Calculated properties

[r²SCAN] corundum-type O3Rh2, 600 K: lattice thermal conductivity within one 100 nm grain (a) = 16 W/(m K), lattice thermal conductivity within one 100 nm grain (b) = 16 W/(m K), lattice thermal conductivity within one 100 nm grain (c) = 15 W/(m K)
[HSE06 + spin-orbit coupling] scheelite O4ScV, electron transport: Seebeck coefficient at 900 K (doping 1e+18 per cm³) = -870 μV/K, Seebeck coefficient at 900 K (doping 1e+19 per cm³) = -672 μV/K, Seebeck coefficient at 900 K (doping 1e+20 per cm³) = -474 μV/K, Seebeck coefficient at 900 K (doping 1e+21 per cm³) = -275 μV/K
[r²SCAN] Sr2TiIrO6 in C2/m: mean phonon frequency (Sr) = 123 cm-1, mean phonon frequency (Ti) = 284 cm-1, mean phonon frequency (Ir) = 202 cm-1, mean phonon frequency (O) = 400 cm-1
[r²SCAN] GdY3V4O16 in C222, at 600 K: frequency below which heat is carried (50%) = 70 cm-1, frequency below which heat is carried (90%) = 305 cm-1
[r²SCAN] tetragonal GaInS4Zn in I-4, 300 K: cubic forces at classical thermal displacements percent of harmonic = 19, four phonon percent of heat carrying phonons scattering = 10, tunnelling percent of conductivity = 1
[r²SCAN] orthorhombic CGeV3 in Cmcm: superconducting temperature at other mu star (0.10) = 2.2 K, superconducting temperature at other mu star (0.16) = 0.53 K
[PBEsol + spin-orbit coupling] tetragonal IrNiTiZn in I-4m2: resistivity at 300 K (a) = 51 μΩ cm, resistivity at 300 K (c) = 5.0 μΩ cm
[r²SCAN] orthorhombic BaO3Pu in Pnma: net moment = 0.80 μB/atom
[r²SCAN] maleevite (B2BaO8Si2): nearest neighbours (B–O) = 1.46 Å, nearest neighbours (Si–O) = 1.61 Å, nearest neighbours (Ba–O) = 2.66 Å
[r²SCAN + spin-orbit coupling] BiRuSe in P21/c, electrons (remark: The undoped crystal's own electrons and holes change the coefficient by 10 μV/K or more up to 10¹⁹ per cm³ at 600 K and up to 10²⁰ at 900 K, and the second set's often at heavier doping and lower temperature too. Those values hang on the gap, and on giving electrons and holes the same relaxation time. r2SCAN usually makes a gap too narrow. HSE06 gives these bands a gap of 0.80 eV): Seebeck coefficient at 300 K (doping 1e+18 per cm³) = -523 μV/K, Seebeck coefficient at 300 K (doping 1e+19 per cm³) = -327 μV/K, Seebeck coefficient at 300 K (doping 1e+20 per cm³) = -149 μV/K, Seebeck coefficient at 300 K (doping 1e+21 per cm³) = -44 μV/K
[r²SCAN and r²SCAN+rVV10] monoclinic HRbS in P21/m: highest polar longitudinal frequency = 2644 cm-1
[r²SCAN] hexagonal Ge3O9RbTa in P-6c2 (remark: signs depend on the cell's orientation): electrons' part of the Pockels coefficient (r22) = 0.07 pm/V
[HSE] CoSnO3 in R3c: electronic permittivity = 4.25, refractive index = 2.06, birefringence = 0.051, reflectance below the gap = 0.120, electronic polarisability = 7.00 Å³ per formula unit
[r²SCAN] LiErO2 in P21/c: rms displacement along one axis at 0 K (Li) = 0.091 Å, rms displacement along one axis at 0 K (Er) = 0.029 Å, rms displacement along one axis at 0 K (O) = 0.056 Å
[r²SCAN] triclinic Cu2Na2O11Si4 in P-1, 600 K: lattice thermal conductivity = 1.8 W/(m K), isotopically pure lattice thermal conductivity = 1.8 W/(m K), lattice thermal conductivity in 100 nm grains = 1.7 W/(m K), lattice thermal diffusivity = 0.68 mm²/s, isochoric heat capacity = 2.63 MJ/(m³ K), heat capacity weighted anharmonic linewidth percent of frequency = 7.2
[r²SCAN] tetragonal BaCa4Cu2N4 in P4/ncc: rms displacement along one axis at 0 K (Ba) = 0.042 Å, rms displacement along one axis at 0 K (Ca) = 0.048 Å, rms displacement along one axis at 0 K (Cu) = 0.044 Å, rms displacement along one axis at 0 K (N) = 0.061 Å
[r²SCAN] cubic HgS4Zn3 in P-43m: energy of formation = -0.77 eV/atom
[HSE] monoclinic BaCa5Te6 in C2/m: electronic permittivity = 5.75, refractive index = 2.40, birefringence = 0.001, reflectance below the gap = 0.169, electronic polarisability = 59.4 Å³ per formula unit
[r²SCAN] hexagonal O13Si3SrY4 in P63: refractive indices for light polarised (across c) = 1.845, refractive indices for light polarised (along c) = 1.830
[r²SCAN+rVV10] orthorhombic Ba2InS5Y in Cmc21: calculated non-polar reference's band gap = 0.59 eV
[r²SCAN+U+rVV10 and HSE06] triclinic CFeO5 in P1: static permittivity = 10.4
[r²SCAN+rVV10 and r²SCAN] trigonal Bi2Mg2Sr in P-3m1: strongest infrared line = 200 cm-1, strongest infrared line's intensity = 658 km/mol, total infrared intensity = 1158 km/mol, highest polar longitudinal frequency = 247 cm-1
[r²SCAN+rVV10 and r²SCAN] MgCd3S4 in P-43m: electron Frohlich coupling = 0.664, electron polaron binding = 26 meV, electron polaron mass = 0.22 m_e, hole Frohlich coupling = 1.52, hole polaron binding = 60 meV, hole polaron mass = 1.5 m_e
[r²SCAN + spin-orbit coupling] rhombohedral F6SiSr in R-3m, hole-type charge carriers: Seebeck coefficient at 600 K (doping 1e+18 per cm³) = 736 μV/K, Seebeck coefficient at 600 K (doping 1e+19 per cm³) = 538 μV/K, Seebeck coefficient at 600 K (doping 1e+20 per cm³) = 341 μV/K, Seebeck coefficient at 600 K (doping 1e+21 per cm³) = 156 μV/K